transition-state theory on HSE06-D3(BJ)//r2SCAN+rVV10 predicts that the reaction ZrCl4 → ZrCl3* + Cl* (dissociative adsorption) on bare, siloxane-bridged (0001) surface of α-quartz SiO₂ (periodic cell with a 1.44 nm² cross section) (remark: r2SCAN+rVV10 missed its lab check on barriers; may be largely strain) has a log10 of the rate of crossing the barrier in s⁻¹ (from the gas at 1 Torr, per free site, 100 °C) of -44.8, a log10 of the rate of crossing the barrier in s⁻¹ (from the gas at 1 Torr, per free site, 200 °C) of -35.3, a log10 of the rate of crossing the barrier in s⁻¹ (from the gas at 1 Torr, per free site, 300 °C) of -29.0, a log10 of the rate of crossing the barrier in s⁻¹ (from the gas at 1 Torr, per free site, 400 °C) of -24.5, a log10 of the rate constant of crossing the barrier in s⁻¹ (from the adsorbed state, 100 °C) of -40.5 and a log10 of the rate constant of crossing the barrier in s⁻¹ (from the adsorbed state, 200 °C) of -29.5. transition-state theory on HSE06-D3(BJ)//r2SCAN+rVV10 with a ωB97M-V cluster correction gives the etch step (*Si)(*SiH)2Si• + CF4(g) → (*Si)(*SiH)2SiF + CF3(g) (the dangling bond taking F from CF4) on Si(110) with a monolayer of H (one on each outermost Si atom) (periodic slab with a lateral area of 1.25 nm²) (remark: r2SCAN+rVV10 missed its lab check on barriers; semilocal DFT tends to lower or remove radicals' barriers) a log10 of the rate of crossing the barrier in s⁻¹ (from the gas at 1 Torr, per free site, 25 °C) of -22.8, a log10 of the rate of crossing the barrier in s⁻¹ (from the gas at 1 Torr, per free site, 250 °C) of -11.5, a log10 of the rate of crossing the barrier in s⁻¹ (from the gas at 1 Torr, per free site, 600 °C) of -5.3 and a log10 of the rate constant of crossing the barrier in s⁻¹ (from the adsorbed state, 25 °C) of -14.3. transition-state theory on r2SCAN+rVV10 gives the etch step Br2(g) → Br (on a further Ge) + Br (on the site's own Ge), with the surface's Ge-Ge and Ge-Ge (the named bond) parted (the first reaction of Br2 near the Ge-Ge back bond of (*Ge)2GeF2; once the site has reacted with 1 F2) on Ge(111) covered by 1 ML F (one per top Ge atom) (lateral cell area of 1.25 nm²) (remark: this method missed its lab check on barriers; an adsorbed atom starts beneath the surface; another bond may react more easily) a log10 of the rate of crossing the barrier in s⁻¹ (from the gas at 1 Torr, per free site, 25 °C) of -8.3, a log10 of the rate of crossing the barrier in s⁻¹ (from the gas at 1 Torr, per free site, 250 °C) of -3.9, a log10 of the rate of crossing the barrier in s⁻¹ (from the gas at 1 Torr, per free site, 600 °C) of -1.3, a log10 of the rate constant of crossing the barrier in s⁻¹ (from the adsorbed state, 25 °C) of -2.4, a log10 of the rate constant of crossing the barrier in s⁻¹ (from the adsorbed state, 250 °C) of 3.9 and a log10 of the rate constant of crossing the barrier in s⁻¹ (from the adsorbed state, 600 °C) of 7.3. transition-state theory on HSE06-D3(BJ)//r2SCAN+rVV10 gives the reaction Co(CO)3(NO) → Co(CO)2(NO)* + CO (neutral ligand's displacement) on (0001) surface of β-Si₃N₄ covered by 6.0 NH₂ and 6.0 NH per nm² (1.50 nm² slab cell) (remark: not checked against measurements; a higher saddle may lie on the way; its electronic state is in doubt) a log10 of the rate of crossing the barrier in s⁻¹ (from the gas at 1 Torr, per free site, 100 °C) of -7.4, a log10 of the rate of crossing the barrier in s⁻¹ (from the gas at 1 Torr, per free site, 200 °C) of -5.6, a log10 of the rate of crossing the barrier in s⁻¹ (from the gas at 1 Torr, per free site, 300 °C) of -4.4, a log10 of the rate of crossing the barrier in s⁻¹ (from the gas at 1 Torr, per free site, 400 °C) of -3.6, a log10 of the rate constant of crossing the barrier in s⁻¹ (from the adsorbed state, 100 °C) of -0.8 and a log10 of the rate constant of crossing the barrier in s⁻¹ (from the adsorbed state, 200 °C) of 2.0. transition-state theory on r2SCAN+rVV10 gives the reaction NH3 → NH2* + H* (dissociative adsorption) on bare TiN(100) facet (1.16 nm² slab cell) (remark: this method missed its lab check on barriers; its electronic state is in doubt) a log10 of the rate of crossing the barrier in s⁻¹ (from the gas at 1 Torr, per free site, 200 °C) of 1.9, a log10 of the rate of crossing the barrier in s⁻¹ (from the gas at 1 Torr, per free site, 300 °C) of 2.0, a log10 of the rate of crossing the barrier in s⁻¹ (from the gas at 1 Torr, per free site, 400 °C) of 2.0, a log10 of the rate constant of crossing the barrier in s⁻¹ (from the adsorbed state, 100 °C) of 0.1, a log10 of the rate constant of crossing the barrier in s⁻¹ (from the adsorbed state, 200 °C) of 2.5 and a log10 of the rate constant of crossing the barrier in s⁻¹ (from the adsorbed state, 300 °C) of 4.2. transition-state theory on rev-vdW-DF2//r2SCAN+rVV10 predicts that the reaction N-GaMe2* + N → N-GaMe(CH2)* + NH (hydrogen abstraction by a radical; following N-H* + GaMe3 → N-GaMe2* + CH4; the grafted Ga is bonded to one N and one NH2 of the surface) on (10-10) face of GaN with all outermost Ga singly NH₂-terminated and all outermost N singly H-terminated (periodic cell with a 0.99 nm² cross section) (remark: not checked against measurements; the products lie above the transition state) has a log10 of the rate of crossing the barrier in s⁻¹ (from the gas at 1 Torr, per free site, 100 °C) of -0.4, a log10 of the rate of crossing the barrier in s⁻¹ (from the gas at 1 Torr, per free site, 200 °C) of 0.7, a log10 of the rate of crossing the barrier in s⁻¹ (from the gas at 1 Torr, per free site, 300 °C) of 1.5 and a log10 of the rate of crossing the barrier in s⁻¹ (from the gas at 1 Torr, per free site, 400 °C) of 2.1. transition-state theory on rev-vdW-DF2//r2SCAN+rVV10 gives the etch step *TiF + HF(g) → *TiF-F + H (on 1 O) (HF splitting its H-F bond) on fluorinated rutile TiO₂(110) surface with 5.2 terminal and 5.2 bridging F atoms per nm² (lateral cell area of 1.15 nm²) (remark: not checked against measurements; sensitive to the slab's thickness; the surface is metastable, as it has a lower form) a log10 of the rate of crossing the barrier in s⁻¹ (from the gas at 1 Torr, per free site, 25 °C) of -13.3, a log10 of the rate of crossing the barrier in s⁻¹ (from the gas at 1 Torr, per free site, 250 °C) of -6.7, a log10 of the rate of crossing the barrier in s⁻¹ (from the gas at 1 Torr, per free site, 600 °C) of -3.1, a log10 of the rate constant of crossing the barrier in s⁻¹ (from the adsorbed state, 25 °C) of -6.6 and a log10 of the rate constant of crossing the barrier in s⁻¹ (from the adsorbed state, 250 °C) of 1.1. transition-state theory on r2SCAN+rVV10 gives the etch step (*Ge)(*Si)GeCl2 + HCl(g) → (*Ge)GeCl3 + *SiH (HCl breaking the Ge-Si back bond; once the site has reacted with 1 HCl) on Si0.5Ge0.5(100)-(2×1), with one Cl on each dimer atom (at the Ge that starts bonded to Cl at 2.17, Cl at 2.18, Si at 2.41 and Ge at 2.45 Å, whose 2.41 Å bond breaks, 1.22 nm² cell) (remark: this method missed its lab check on barriers; a lower path may exist; includes the strain of a crowded layer; one random arrangement of the alloy) a log10 of the rate of crossing the barrier in s⁻¹ (from the gas at 1 Torr, per free site, 25 °C) of -22.8, a log10 of the rate of crossing the barrier in s⁻¹ (from the gas at 1 Torr, per free site, 250 °C) of -11.9, a log10 of the rate of crossing the barrier in s⁻¹ (from the gas at 1 Torr, per free site, 600 °C) of -6.0, a log10 of the rate constant of crossing the barrier in s⁻¹ (from the adsorbed state, 25 °C) of -16.8 and a log10 of the rate constant of crossing the barrier in s⁻¹ (from the adsorbed state, 250 °C) of -4.8.